Simulation summary

Formula; Space group; System; measured; Functional; Remark; Result
CsPbICl2; No. 123; -; -; PBE+D3(BJ); -; theoretical band gap 1.50 eV
SiGe7; No. 215; -; -; r2SCAN meta-GGA; -; bulk modulus 75 GPa
Al2AsBi(11-20) slab; No. 156; 6.4 Å slab; -; HSE06 hybrid DFT; -; electron affinity 4.26 eV
zinc-blende SiGe; -; -; Si0.5Ge0.5 (alloy, amorphous): optical gap = 1.45 eV (film, hydrogenated a-Si,Ge:H, about 50 at.% Ge, glow discharge, Tauc plot); r2SCAN meta-GGA; -; "theoretical widest gap near the Fermi level 0.774 eV; theoretical gap between filled and empty levels 0.774 eV"
MoSiC2(11-20) slab; No. 186; 6.2 Å slab; -; DFT (PBE); -; surface energy 1.79 J/m²
Fe (iron); -; (111) thin film, around 8 Å in thickness; -; DFT (PBE); doubtful; work function 5.12 eV
ZrTiPt2Si2 (zirconium titanium platinum silicide); No. 31; (100) face, 5.8 Å slab; -; DFT-LDA; doubtful: it includes the strain energy of another functional's geometry; surface energy 2.72 J/m²
RbLiO (rubidium lithium oxide); No. 194; (11-20) face, 3.4 Å slab; -; DFT-LDA; -; electron affinity 1.15 eV
hcp rhenium(11-20) slab; No. 194; 9.7 Å slab; work function = 5.08 eV (single crystal, (11-20) face, clean surface, field emission); r2SCAN meta-GGA; -; work function 4.44 eV
9R-zinc(II) sulfide(11-20) slab; -; 5.8 Å slab; -; RPBE+U; doubtful: it includes the strain energy of another functional's geometry; surface energy 0.34 J/m²
Rh-Pt-Ni-Al compound RhPtNiAl3; No. 5; -; -; DFT (PBEsol); -; "lattice constant a 4.225 Å; lattice constant b 12.66 Å; lattice constant c 2.944 Å"
Ag-Cu compound AgCu6; No. 12; (001) face, 5.7 Å slab; -; PET-OMAD-S (machine-learned potential); -; surface energy 2.08 J/m²
Cu2O (dicopper oxide); No. 224; (111) face, 5.0 Å slab; Cu2O (Pn-3m): electron affinity = 3.1 eV (approximate value); DFT (PBEsol); -; electron affinity 4.74 eV
ZrTiGeSi3(100) slab; No. 5; 4.3 Å slab; -; DFT-LDA; -; density of states within about 0.2 eV of the Fermi level 0.527 states/eV per atom
WMoSi4 (tungsten molybdenum silicide); No. 65; -; -; DFT (PBEsol); -; "lattice constant a 4.522 Å; lattice constant b 7.822 Å; lattice constant c 4.524 Å"
GaAl2P2N; Imm2; (100) surface, 9.0 Å film; -; AM05; -; electron affinity 4.20 eV
scheelite-type NaO4I(001) slab; No. 88; 8.8 Å slab; -; PET-MAD-S 1.6 (machine-learned potential); -; surface energy 0.26 J/m²
Ni2GeSi(100) slab; No. 4; 13.6 Å slab; -; DFT-LDA; -; work function 4.82 eV
La3YAl4O12; Im-3m; -; -; MACE-MPA-0+D3(BJ) (machine-learned potential); -; highest zone-centre vibration of the computed cell 736.3 cm⁻¹
orthorhombic strontium zirconium oxide(001) slab; No. 62; 5.8 Å slab; -; DFT (PBE); -; electron affinity 1.99 eV
ε-iron monosilicide(001) slab; No. 198; 6.6 Å slab; -; SCAN; doubtful: it includes the strain energy of another functional's geometry; surface energy 2.86 J/m²
Ti-Nb-Al compound TiNbAl6; No. 65; -; -; PET-OMAD-S (machine-learned potential); -; "shear modulus (Hill average) 87.71 GPa; Young's modulus (Hill average) 207.0 GPa; highest zone-centre vibration of the computed cell 363.3 cm⁻¹; energy of mixing from NbAl3 and TiAl3 in the I4/mmm structure -0.274 meV/atom; Poisson's ratio (Hill average) 0.180; longitudinal speed of sound in a polycrystal 7.481 km/s"
Sc4AlN5 (scandium aluminum nitride); No. 71; -; -; DFT (PBEsol); -; volume 10.6 Å³ per atom
monoclinic cobalt monogermanide(010) slab; -; 9.3 Å slab; -; DFT (PBEsol); -; surface energy 1.84 J/m²